r2SCAN+SOC gives Ti<sub>6</sub>NiCu in I4/mmm an orbital moment per Ni atom for M ∥ [0 1 −0.07] of 0.031 μB. r2SCAN predicts that Zr3AuIn2 in P4/mmm has a principal component of the electric field gradient at the gold site of -18.1 ×10²¹ V/m², a quadrupole asymmetry parameter for gold of 0.00, an absolute value of eQV_zz/h at the gold nucleus of 240 MHz and a highest pure quadrupole resonance frequency of gold of 120 MHz. r2SCAN+rVV10 predicts that InGeAsS in P3m1 has a 298 K rms displacement ⟨u_c²⟩^(1/2) of indium atoms of 0.139 Å, an rms displacement of In perpendicular to c at 298 K of 0.110 Å, a 298 K rms displacement ⟨u_c²⟩^(1/2) of germanium atoms of 0.134 Å, an rms displacement of Ge perpendicular to c at 298 K of 0.099 Å, a 298 K rms displacement ⟨u_c²⟩^(1/2) of arsenic atoms of 0.122 Å and an rms displacement of As perpendicular to c at 298 K of 0.104 Å. r2SCAN+SOC predicts that Pd2MnAl in P4/mmm has a Mn orbital magnetic moment (spin quantization axis along c) of 0.010 μB and an orbital moment μ<sub>L</sub> of Mn for spins parallel to the a axis of 0.012 μB. r2SCAN predicts that CaAg<sub>6</sub>F<sub>12</sub> in P-1 has a number of 4d electrons per silver atom in filled states of 9.5, an Ag 4d-band center vs. VBM (occupied states) of -2.16 eV, a number of 2p electrons per fluorine atom in filled states of 5.7 and a F 2p-band center vs. VBM (occupied states) of -3.72 eV. r2SCAN gives K<sub>3</sub>CuF<sub>7</sub> in P4/mbm a spin polarisation of the current of -70 %. r2SCAN shifted to the HSE06 gap predicts that HfSnMoO6 in P4_2nm has a real refractive index (589 nm) of 1.62. r2SCAN predicts that the 193Ir Mössbauer spectrum of IrPt2Cu in Cmmm has an Ir Mössbauer ΔE<sub>Q</sub> of 1.03 mm/s, a principal component of the electric field gradient at the iridium site of 6.68 ×10²¹ V/m² and a quadrupole asymmetry parameter for iridium of 0.14. r2SCAN+rVV10 predicts that Y6AuTe2 in Pnma has an elastic constant C<sub>55</sub> of 21.5 GPa. r2SCAN+SOC gives CoNi<sub>2</sub> in I4/mmm a magnetocrystalline anisotropy constant of 1.41 MJ/m³, a MAE of 0.093 meV per magnetic atom, an anisotropy field B<sub>a</sub> of 3.0 T, a magnetic hardness parameter κ of 1.13 and a theoretical maximum energy product of 276 kJ/m³. r2SCAN gives (Bi<sub>2</sub>O<sub>3</sub>)<sub>0.63</sub>(Nb<sub>2</sub>O<sub>5</sub>)<sub>0.25</sub>(Al<sub>2</sub>O<sub>3</sub>)<sub>0.12</sub> glass (remark: a learned potential made the glass) a static relative permittivity of 26.882. HSE06 predicts that Ca<sub>2</sub>La<sub>2</sub>N<sub>3</sub> in C2/m has a computed band-gap energy of 0.7 eV. r2SCAN+SOC predicts that Fe3Co4Al in P4/mmm has an Al orbital magnetic moment (spin quantization axis along c) of -0.002 μB and an orbital moment μ<sub>L</sub> of Al for spins parallel to the a axis of -0.002 μB. r2SCAN predicts that TaEuBa2O6 in R-3 (at 300 kelvin) has a lattice thermal conductivity of 1.5 W m-1 K-1, a κ<sub>lat</sub> without phonon-isotope scattering of 1.5 W m-1 K-1, a lattice thermal conductivity κ<sub>L</sub> for 100 nm grains of 1.4 W m-1 K-1, a phonon thermal diffusivity of 0.66 mm²/s, a constant-volume heat capacity of 2.27 MJ/(m³ K) and a heat-capacity-weighted mean anharmonic linewidth relative to frequency (%) of 5.1. HSE06 gives PbPmInBr<sub>6</sub> in P-31c (remark: 4f levels left out) a bandgap calculated with spin–orbit coupling (SOC) of 3.11 eV and a computed lowest direct bandgap including spin-orbit interaction of 3.11 eV. r2SCAN gives RhPtGa<sub>4</sub> in P4/mmm a principal component of the electric field gradient at the platinum site of -1.16 ×10²¹ V/m² and a quadrupole asymmetry parameter for platinum of 0.00. r2SCAN predicts that Ba<sub>3</sub>SrTa<sub>2</sub>O<sub>9</sub> in P6<sub>3</sub>/m has a polaron mass for electrons of 6.9 m0. r2SCAN+rVV10 gives HgCd<sub>2</sub>SeS<sub>2</sub> in Cmc2<sub>1</sub> a principal component of the electric field gradient at the mercury site of -3.83 ×10²¹ V/m², a quadrupole asymmetry parameter for mercury of 0.92, an absolute value of eQV_zz/h at the mercury nucleus of 35.9 MHz and a highest pure quadrupole resonance frequency of mercury of 20.3 MHz. r2SCAN gives iridium-193 Mössbauer spectra of Rh<sub>2</sub>IrGe<sub>4</sub> in C2/m an Ir Mössbauer ΔE<sub>Q</sub> of 3.43 mm/s, a principal component of the electric field gradient at the iridium site of 21.6 ×10²¹ V/m² and a quadrupole asymmetry parameter for iridium of 0.43. r2SCAN+rVV10 predicts that AuSn<sub>4</sub>Te<sub>2</sub>Se in P2/m has a principal component of the electric field gradient at the gold site of -10.5 ×10²¹ V/m², a quadrupole asymmetry parameter for gold of 0.02, an absolute value of eQV_zz/h at the gold nucleus of 139 MHz and a highest pure quadrupole resonance frequency of gold of 69.4 MHz. HSE06 predicts that Cu on Si's site in zinc-blende GeSi in F-43m has a ZPL energy for electron capture by the 0 charge state of 0.75 eV, a Franck–Condon shift for electron capture at charge 0 of 0.17 eV, an average phonon energy for electron capture in charge state 0 of 30 meV, a free-to-bound emission peak (radiative electron capture, initial q = 0) of 0.57 eV and a full width at half maximum of the emission band at 300 K for electron capture at charge 0 of 0.23 eV. r2SCAN+rVV10 gives Pnma Na<sub>2</sub>S<sub>5</sub>(110) with an I4mm Pb<sub>2</sub>ZrTiO<sub>6</sub>(100) [perovskite (110)] overlayer an ideal work of separation (W<sub>sep</sub>) of 0.36 J/m². r2SCAN gives PbZr<sub>3</sub>O<sub>8</sub> in I-42m a modulus of elasticity in shear of 42.1 GPa, a modulus of elasticity in tension of 117 GPa and an A^U of 10. r2SCAN+U with HSE06's shift gives (Al<sub>2</sub>O<sub>3</sub>)<sub>0.88</sub>(La<sub>2</sub>O<sub>3</sub>)<sub>0.12</sub> glass (remark: a learned potential made the glass) a computed optical band gap E<sub>g</sub> from the Tauc plot of 5.827 eV and an optical constant n at 633 nm of 1.722. r2SCAN+SOC gives Sc<sub>2</sub>MnCu<sub>3</sub> in P6<sub>3</sub>/mmc a magnetocrystalline anisotropy constant of -0.080 MJ/m³ and a MAE of -0.046 meV per magnetic atom. r2SCAN+SOC predicts that orthorhombic Cd<sub>2</sub>SnO<sub>4</sub> (remark: The undoped crystal's own electrons and holes change the coefficient by 10 μV/K or more up to 10¹⁸ per cm³ at 900 K, and the second set's often at heavier doping and lower temperature too. Those values hang on the gap, and on giving electrons and holes the same relaxation time. r2SCAN usually makes a gap too narrow. HSE06 gives these bands a gap of 2.05 eV) has an intrinsic Seebeck coefficient along the a axis at 600 K of -691 μV/K, an intrinsic Seebeck coefficient along the b axis at 600 K of -900 μV/K and a S<sub>c</sub> (undoped, 600 K) of -788 μV/K. r2SCAN gives In<sub>7</sub>Sn in Fm-3m an E<sub>hull</sub> of 46 meV atom⁻¹. r2SCAN gives the ErGa<sub>3</sub>–AlGaN<sub>2</sub>(000-1) interface an interfacial energy of 1.03 J/m². r2SCAN+rVV10 predicts that Pnma Sb<sub>2</sub>Se<sub>3</sub>(100) with an I4<sub>1</sub>md TaP(001) overlayer (remark: this method failed a lab check: work of separation) has an ideal work of separation (W<sub>sep</sub>) of 1.20 J/m². r2SCAN+SOC gives Y<sub>2</sub>FeIrSi<sub>2</sub> in P-4m2 a magnetocrystalline anisotropy constant of 0.18 MJ/m³. r2SCAN+D4 predicts that Er in P63/mmc has a length of lattice vector a of 3.544 Å and a cell parameter along the c axis of 5.675 Å. Measurements on Er (P63/mmc) find a = 3.56, c = 5.59 Å (hcp, 298 K). r2SCAN predicts that RuLaBa2O6 in R-3 (at 300 kelvin) has a cubic anharmonic force as a percentage of the harmonic force at classical thermal displacements of 15, a percent of heat-carrying phonon scattering due to four-phonon processes of 24 and a 100 × κ<sub>C</sub>/(κ<sub>P</sub> + κ<sub>C</sub>) of 24.